Compound  Space group  System  Theory  Remark  Result
single Nb adatom at a triangular-microfacet step edge (B step) on the (0001) face of Ti  -  -  RPBE  the same calculation in r2SCAN+rVV10 missed its lab check on barriers; the adatom is metastable, as it's lower once it enters or rearranges the surface; the program warned about an electronic state  energy barrier for an adatom at the upper step edge to descend by exchange with a step-edge atom 0.201 eV; Ehrlich-Schwoebel (ES) barrier, exchange mechanism, as descent saddle minus terrace saddle 0.109 eV
diamond cubic Si  Fd-3m  N on Si's site next to Sn on Si's site, net spin 1 μB at charge 0 and 0 μB at charge -1  HISS  from an extrapolated curve; such barriers missed their lab check, and real ones can be far lower  Eb,p (classical, CC diagram, q = -1 before capture) 0.67 eV
amorphous In-Ga-Zn oxide (In:Ga:Zn = 3:2:1)  -  In atom (neighbours O at 2.05, 2.16, 2.19, 2.21, 2.36 and 2.60 Å; nearest metal Zn at 3.18 Å; 4.51 Å from the defect) at an O vacancy with one H 3.1 Å away (charge 0; as H on metal; the missing O was bonded to 2 In and 2 Ga; the metals nearest to the vacant site are Zn at 2.2 Å, In at 2.2 Å, In at 2.3 Å, In at 2.5 Å and Ga at 3.6 Å)  HSE06 on r²SCAN geometries  not checked against measurements; a learned potential made the glass; it may ionize in a larger cell; this method's Ga and In couplings were 30 to 70% too small in two measured radicals; the isotropic part lacks core polarization; this form is never the stable one in HSE06  isotropic hyperfine constant A_iso of ¹¹⁵In 321 MHz; ¹¹⁵In A-tensor principal value (smallest by absolute value) 318 MHz; principal hyperfine parameter Aii of ¹¹⁵In (second largest in magnitude) 318 MHz; ¹¹⁵In HFCC (largest-magnitude principal component) 326 MHz
gaseous GeCl2(PMe3)  -  name: dichloro(trimethylphosphine)germanium  G0W0@ωB97X-D3(BJ)//ωB97X-D3(BJ)  -  IE of occupied level 7, numbered from the top with degenerate levels merged 12.1 eV; IE of occupied level 8, numbered from the top with degenerate levels merged 13.0 eV; IE of occupied level 9, numbered from the top with degenerate levels merged 14.6 eV; IE of occupied level 10, numbered from the top with degenerate levels merged 15.1 eV; IE of occupied level 11, numbered from the top with degenerate levels merged 15.6 eV; IE of occupied level 12, numbered from the top with degenerate levels merged 15.8 eV
AsGa  -  Si_Ga-S_As associate, charge 0, atom: Si with 3 As at 2.44 to 2.45 Å and 1 S at 3.10 Å, part of the defect  DFT (r2SCAN)  -  ground-state q_Bader(Si) 0.72 e
Ga vacancy near the interface of coherently strained Al0.5Ga0.5N on GaN(0001)  -  interface 1: Ga-polar GaN(0001) against Al0.5Ga0.5N, site 6.2 Å into GaN with 4 N neighbours  hybrid DFT (HSE06)  one site in one model; a metastable level; a broken-symmetry spin state; this method missed its lab check  vertical trap level above EV of GaN, charge state +1 → 0 1.07 eV; E_relax after vertical transition (+1 → 0) 0.37 eV; vertical trap level above EV of GaN, charge state 0 → +1 0.24 eV; E_relax after vertical transition (0 → +1) 0.46 eV; offset ΔQ of the potential energy minima in the configuration coordinate diagram, +1/0 1.8 amu^½ Å
clean C54-TiSi2(001)  -  surface Ti atom (bonded to 8 Si, and to Cl of the adsorbate; 0.1 Å above the adsorbate-free surface's top heavy atom; one of 2 alike) beside reacted MoOCl4 (split into Cl2Mo (on Si and Ti), O (on Si and Ti) and 2 × Cl (on Ti)), coverage = 0.64/nm2  r²SCAN ΔSCF on r²SCAN+rVV10 geometries  its lab check passed, but had no case like this; the thin slab distorts; the surface is metastable, as it has a lower form; its calibration, in a metal, may not carry over; other products may be lower  BE(Ti 2p3/2) relative to the Fermi edge with single-line experimental calibration 454.24 eV
single interstitial B atom in a-Cu50Ta50  -  atom relaxed after insertion at the largest voids, unweighted mean over sites  DFT (r2SCAN)  this method missed its lab check; a learned potential made the glass; single hops understate the barrier to diffusion  lowest hopping barrier (single jump) 0.91 eV
Ru(10-10) with a terrace F coverage of 1.1 nm⁻²  -  etch step *RuO2 + *F → RuO2F(g) (the Ru is an adatom, and takes F from the terrace), lateral cell area of 0.92 nm²  r²SCAN+rVV10  not checked against measurements; r2SCAN+rVV10's magnetism here may be an artefact  surface reaction energy before product desorption 0.56 eV
CdTe  -  Tc_Cd, total magnetic moment 4 μB for q = +1 and 5 μB for q = 0  hybrid DFT (HSE06)  the spin is unsure; such values missed their lab check  effective vibrational quantum ħΩ at charge +1 along the generalized coordinate Q between charge states +1 and 0 7 meV; E(q = 0, Req of q = +1) − E(q = 0, Req of q = 0) 0.33 eV; Huang–Rhys factor S for relaxation in charge state 0 from the geometry of charge state +1 40; effective vibrational quantum ħΩ at charge 0 along the generalized coordinate Q between charge states +1 and 0 8 meV; full width at half maximum of the emission band at 0 K for electron capture at charge +1 0.13 eV
an N vacancy near the interface of Si2N2O on Si(001)  -  0.2 Å into the Si from interface 1, at a site bonded to 3 Si  DFT (r2SCAN)  one site in one model; the same calculation in HSE06 missed its lab check  trap energy ET − EV for the 0/-1 transition, referenced to the Si valence band 0.53 eV
short-circuited IrO2(100)/Hf0.5Zr0.5O2(001)/IrO2(100) capacitor with a polar Pca2_1 film and O-terminated electrodes  -  8 cation planes thick, ordered alloy, rutile IrO2 strained to fit the film, abrupt single-domain model, polarization counted from cubic fluorite, with 1/2 O added and 1/2 H added for each outermost cation at its top interface, polarized toward the top interface  PBEsol on r²SCAN+rVV10 geometries  not checked against measurements; sensitive to spin  out-of-plane electric field E_film (negative if opposed to the polarization P) 0.7 MV/cm